[rev-vdW-DF2] Ge3Ga2Se3Te3 (#160): volume = 24.9 Å³/atom
[r2SCAN] NaCu3Se2 (R-3m): volume = 17.8 Å³/atom